Calculated properties

Calculations on MgTiN2 in Pnma, #62 with DD-r2SCANH yield an E_g^dir − E_g (DD-r2SCANH) of 0.00 eV.
Calculations on Tl3SbTe3 in P213, #198 with DD-r2SCANH with spin-orbit coupling yield an E_g^dir − E_g (DD-r2SCANH) of 0.26 eV.
With DD-r2SCANH, we obtain for KBeVO4 in I-4, #82 an E_g^dir − E_g (DD-r2SCANH) of 0.08 eV.
With DD-r2SCANH with spin-orbit coupling, we obtain for Li3InV2O8 in R3, #146 an E_g^dir − E_g (DD-r2SCANH) of 0.07 eV.
With DD-r2SCANH with spin-orbit coupling, we obtain for PbTiI6 in P-3m1, #164 an E_g^dir − E_g (DD-r2SCANH) of 0.03 eV.
Calculations on MgHgO2 in R-3m, #166 with DD-r2SCANH with spin-orbit coupling yield an E_g^dir − E_g (DD-r2SCANH) of 0.54 eV.
With DD-r2SCANH with spin-orbit coupling, we obtain for InCrNbO7 in P3, #143 an E_g^dir − E_g (DD-r2SCANH) of 0.00 eV.
Calculations on Re3TcGa2Al2Si4 in P4mm, #99 with DD-r2SCANH with spin-orbit coupling yield an E_g^dir − E_g (DD-r2SCANH) of 0.50 eV.
Calculations on Sr2P2S6 in P21/c with DD-r2SCANH with spin-orbit coupling yield an E_g^dir − E_g (DD-r2SCANH) of 0.00 eV.
Calculations on Ag2ZnGeS4 in Pc, #7 with DD-r2SCANH with spin-orbit coupling yield an E_g^dir − E_g (DD-r2SCANH) of 0.00 eV.
With DD-r2SCANH, we obtain for Li2Mg2O3 in R-3m, #166 an E_g^dir − E_g (DD-r2SCANH) of 0.00 eV.
With DD-r2SCANH with spin-orbit coupling, we obtain for strontium nitride chloride (Sr2NCl) in R-3m, #166 an E_g^dir − E_g (DD-r2SCANH) of 0.00 eV.